{"compound": "SnSiO4", "space_group": "P2", "method": "PBEsol", "average volume per atom [Å3/atom]": 14.8}
{"compound": "BaSrIn2O5", "space_group": "Cc", "system": "+1.5% uniaxial strain along [100], other dimensions held", "method": "r2SCAN", "effective mass of electrons [m_0]": 0.29}
{"compound": "MgLu2O4", "space_group": "I4/mmm, no. 139", "system": "at the lattice parameters of MgSc2O4", "method": "LAK", "hole conductivity effective mass (directional harmonic mean) [m_0]": 1.240}
{"compound": "ordered In0.5Ga0.5S", "system": "2D form, biaxial strain ε∥ = +2%", "method": "PET-MAD-S 1.6 (machine-learned potential)", "energy difference ΔE with respect to the unstrained lattice [meV/atom]": 6.815, "mean in-plane stress (σxx + σyy)/2 (negative in compression) [N/m]": 1.728}